DFT results

* orthorhombic AuSn2 (space group Pbca), (100) surface, 3.5 Å film: PBE surface energy σ 0.44 J/m^2
* δ-HfN, (001) surface, 18.2 Å film: PET-MAD-S 1.6 (machine-learned potential) surface energy σ 1.43 J/m^2
* rhombohedral HfNbC2 (space group R-3m), (10-10) surface, 3.7 Å film: PBEsol surface energy σ 3.14 J/m^2
* hcp Co (space group P63/mmc), (0001) surface, 7.9 Å film: PET-OMat-S (machine-learned potential) surface energy σ 2.10 J/m^2; vs measured: Co (β (HCP), P63/mmc): mean surface energy 2.1 J/m²
* Cu3Sn (space group P63/mmc), (0001) surface, 6.4 Å film: PBE (remark: doubtful: it includes the strain energy of another functional's geometry) surface energy σ 1.02 J/m^2
* beta-Ga2O3 (space group C2/m), (100) surface, 6.1 Å film: SevenNet-l3i5 (machine-learned potential) surface energy σ 0.40 J/m^2
* rhombohedral Pb3Sn2SSe4 (space group R3m), (11-20) surface, 6.4 Å film: r2SCAN surface energy σ 0.41 J/m^2
* rhombohedral RuPdSi4 (space group R-3m), (11-20) surface, 4.0 Å film: PBE surface energy σ 1.04 J/m^2